Simulation summary

When a surface In atom (bonded to 3 O, and to C of the adsorbate; 0.5 Å below the adsorbate-free surface's top heavy atom) beside reacted (3-dimethylaminopropyl)dimethylindium (split into C6H15InN (on O) and CH3 (on In)) on bare amorphous InGaZnO4 (coverage 0.86 per nm²) is calculated with PBEsol ΔSCF on r2SCAN+rVV10 geometries (remark: its lab check passed, but had no case like this; one small patch, and a learned potential made the glass; other products may be lower), the core-level In 3d5/2 binding-energy shift (relative to the substrate's own line) is -0.34 eV.